DFT results

We ran HISS on an O vacancy near the interface of amorphous Al2O3 on monolayer WSe2 (4.1 Å into the amorphous Al2O3 from interface 1, at a site bonded to 4 Al, Fermi level at the VBM of monolayer WSe2, against O2 molecules) (remark: one site in one model; includes a wider rearrangement of the stack; not converged with the cell's size; an unsure charge correction; a lower structure may be missing; not checked against measurements) and found that its formation energy of the defect with charge q = +2 is 2.32 eV.

When interstitial O near the interface of amorphous HfO2 on amorphous InGaZn4O7 (2.4 Å into the amorphous HfO2 from interface 1, bonded to 3 Hf + 1 O at charge +2, bonded to 4 Hf at charge -2, Fermi level at the VBM of amorphous InGaZn4O7, against O2 molecules) is calculated with HISS (remark: one site in one model; its depth differs with its charge; not checked against measurements), the formation energy of the defect with charge q = +1 is -0.36 eV.

We ran optB88-vdW//rev-vdW-DF2 on SiH3SiHSiH3 on Si-terminated tetragonal WSi2(112) with 9.6 preadsorbed Si atoms/nm² (supercell area of 1.24 nm²) (remark: the same calculation in rev-vdW-DF2 missed its lab check on clean surfaces; the surface itself rearranges) and found that its formation energy referenced to gas-phase SiH4 and H2 is -0.95 eV and its change in adsorption energy relative to the clean surface (positive = weaker binding) is 0.21 eV.

We ran HISS on an O vacancy near the interface of amorphous SiO2 on β-Ga2O3(-201) (3.0 Å into the β-Ga2O3 from interface 2, at a site bonded to 4 Ga, Fermi level at the VBM of β-Ga2O3, against O2 molecules) (remark: one site in one model; includes a wider rearrangement of the stack; not converged with the cell's size; not checked against measurements) and found that its formation energy of the defect with charge q = +2 is -2.51 eV.